r2SCAN predicts that Ca5Ge3H [I4/mcm] has a mass density of 3.24 g/cm3, a decomposition energy (negative if stable) of -9 meV/atom, a cohesion energy of 3.45 eV/atom and a density of states at the Fermi energy of 0.45 per eV per atom. r2SCAN predicts that intermetallic Sc₂MgHf [Pmmn] has a mass density of 5.25 g/cm3, a decomposition energy (negative if stable) of 119 meV/atom, a cohesion energy of 3.95 eV/atom and a density of states at the Fermi energy of 0.82 per eV per atom. PBEsol gives intermetallic Hf₃Tc₂Pd [P4/mmm] a mass density of 13.55 g/cm3, a decomposition energy (negative if stable) of -17 meV/atom and a density of states at the Fermi energy of 0.33 per eV per atom. r2SCAN gives scandium magnesium nitride (Sc₂Mg₂N) [P3̄m1] a mass density of 2.70 g/cm3, a decomposition energy (negative if stable) of 35 meV/atom, a cohesion energy of 4.12 eV/atom and a density of states at the Fermi energy of 0.61 per eV per atom. r²SCAN+rVV10 predicts that potassium sulfide (K₂S₂) [P6̄2m] has a mass density of 1.98 g/cm3, a decomposition energy (negative if stable) of -30 meV/atom and a cohesion energy of 3.12 eV/atom. In experiments on it, the density is 1.95 g/cm³. r2SCAN predicts that TaWMo [Fmm2] has a mass density of 15.57 g/cm3, a decomposition energy (negative if stable) of 82 meV/atom, a cohesion energy of 7.25 eV/atom and a density of states at the Fermi energy of 0.45 per eV per atom. r²SCAN+rVV10 gives indium tin telluride (In₂SnTe₄) [I4̄] a mass density of 5.77 g/cm3, a decomposition energy (negative if stable) of 94 meV/atom and a cohesion energy of 2.97 eV/atom. r²SCAN+rVV10 predicts that zirconium ruthenium hydride (ZrRuH₃) [Pm3̄m] has a mass density of 7.45 g/cm3, a decomposition energy (negative if stable) of 222 meV/atom, a cohesion energy of 4.18 eV/atom and a density of states at the Fermi energy of 0.70 per eV per atom. r²SCAN+U predicts that rubidium barium chromium fluoride (RbBa₂Cr₂F₁₁) [I4/mmm] has a mass density of 4.17 g/cm3 and a decomposition energy (negative if stable) of 1 meV/atom. r2SCAN predicts that cobalt iridium telluride (CoIr₂Te₆) [C2/m] has a mass density of 9.44 g/cm3, a decomposition energy (negative if stable) of 12 meV/atom, a cohesion energy of 3.90 eV/atom and a density of states at the Fermi energy of 0.26 per eV per atom. r²SCAN+rVV10 predicts that intermetallic Y₂InAl₂ [P4/mbm] has a mass density of 4.89 g/cm3, a decomposition energy (negative if stable) of 41 meV/atom, a cohesion energy of 4.33 eV/atom and a density of states at the Fermi energy of 0.55 per eV per atom. r2SCAN predicts that ordered Mg₀.₂₅Zn₀.₇₅Te [I4̄2m] has a mass density of 5.08 g/cm3, a decomposition energy (negative if stable) of 13 meV/atom and a cohesion energy of 2.58 eV/atom. r2SCAN predicts that intermetallic Fe₂CoSn₃ [Cmmm] has a mass density of 7.99 g/cm3, a decomposition energy (negative if stable) of 167 meV/atom, a cohesion energy of 3.89 eV/atom and a density of states at the Fermi energy of 0.56 per eV per atom. optB86b-vdW gives 1T-SiTe₂ a mass density of 5.66 g/cm3, a decomposition energy (negative if stable) of 73 meV/atom and a density of states at the Fermi energy of 0.58 per eV per atom. Measurements on SiTe2 (phase not stated) find a density of 4.39 g/cm³. LDA gives hafnium tantalum carbide (HfTa₃C₄) [Pm3̄m] a mass density of 14.52 g/cm3, a decomposition energy (negative if stable) of 10 meV/atom and a density of states at the Fermi energy of 0.28 per eV per atom. r2SCAN predicts that scandium iron silicide (ScFe₃Si₂) [Pmmn] has a mass density of 5.50 g/cm3, a decomposition energy (negative if stable) of 38 meV/atom, a cohesion energy of 5.00 eV/atom and a density of states at the Fermi energy of 0.46 per eV per atom. r²SCAN+rVV10 predicts that Ti₃Se₃S [P6₃/m] has a mass density of 4.80 g/cm3, a decomposition energy (negative if stable) of -14 meV/atom, a cohesion energy of 5.18 eV/atom and a density of states at the Fermi energy of 0.28 per eV per atom. r²SCAN+rVV10 predicts that SrIn₂Se₂S₂ [Cccm] has a mass density of 4.68 g/cm3, a decomposition energy (negative if stable) of 13 meV/atom and a cohesion energy of 3.91 eV/atom. r2SCAN predicts that scandium cobalt telluride (Sc₁₂Co₆Te) [Im3̄] has a mass density of 4.65 g/cm3, a decomposition energy (negative if stable) of 53 meV/atom, a cohesion energy of 4.44 eV/atom and a density of states at the Fermi energy of 0.58 per eV per atom. r2SCAN gives Hf3B4 [Immm] a mass density of 11.84 g/cm3, a decomposition energy (negative if stable) of 9 meV/atom, a cohesion energy of 7.17 eV/atom and a density of states at the Fermi energy of 0.24 per eV per atom. r2SCAN gives Zr6NiGa2 [P-62m] a mass density of 6.89 g/cm3, a decomposition energy (negative if stable) of 10 meV/atom, a cohesion energy of 5.38 eV/atom and a density of states at the Fermi energy of 1.07 per eV per atom. r²SCAN+D3 gives BiTeSe₄ [P2/m] a mass density of 6.56 g/cm3, a decomposition energy (negative if stable) of 97 meV/atom and a density of states at the Fermi energy of 0.51 per eV per atom. r²SCANh predicts that Be₈Sn₇SiAs₁₆ [I4̄] has a mass density of 5.10 g/cm3 and a decomposition energy (negative if stable) of 8 meV/atom. r2SCAN gives strontium indium nitride (Sr₇In₃N₂) [Cmmm] a mass density of 4.55 g/cm3, a decomposition energy (negative if stable) of 19 meV/atom, a cohesion energy of 3.08 eV/atom and a density of states at the Fermi energy of 0.50 per eV per atom. r2SCAN gives monoclinic BiSbO4 [C2/c] a mass density of 7.69 g/cm3 and a cohesion energy of 3.78 eV/atom. r2SCAN predicts that Y₅Ge₂Sb₂ [Cmce] (without spin polarization) has a mass density of 5.78 g/cm3, a cohesion energy of 4.87 eV/atom and a density of states at the Fermi energy of 0.769 per eV per atom. r2SCAN predicts that Ag₅GeO₄ [P2₁/c] has a mass density of 7.72 g/cm3, a decomposition energy (negative if stable) of -5 meV/atom and a cohesion energy of 3.61 eV/atom. r2SCAN predicts that Ni₃SiB [C2/m] has a mass density of 7.28 g/cm3, a decomposition energy (negative if stable) of 65 meV/atom, a cohesion energy of 5.32 eV/atom and a density of states at the Fermi energy of 0.28 per eV per atom. r2SCAN predicts that ordered Ga₀.₅Al₀.₅Sb [R3m] has a mass density of 4.84 g/cm3, a decomposition energy (negative if stable) of 2 meV/atom and a cohesion energy of 3.12 eV/atom. r2SCAN predicts that intermetallic FeCo₅Al₄ [P4/mmm] has a mass density of 6.70 g/cm3, a decomposition energy (negative if stable) of 16 meV/atom, a cohesion energy of 4.72 eV/atom and a density of states at the Fermi energy of 0.22 per eV per atom. r2SCAN predicts that Ba2Sb2O5 [Pnma] has a mass density of 5.28 g/cm3, a decomposition energy (negative if stable) of -38 meV/atom and a cohesion energy of 4.87 eV/atom. HSE06 gives zirconium vanadium oxide (Zr₁₁VO₂₄) [P1] a mass density of 5.72 g/cm3 and a decomposition energy (negative if stable) of 21 meV/atom.